Calculated properties

| crystal | space group | functional | remark | energy of mixing from Mg3TiRh4 and Mg3TiCo4 in the P4/mmm structure [meV/atom] |
|---|---|---|---|---|
| Mg3TiCo2Rh2 | P-4m2 | optB88-vdW | doubtful: it includes the strain energy of another functional's geometry | 12.21 |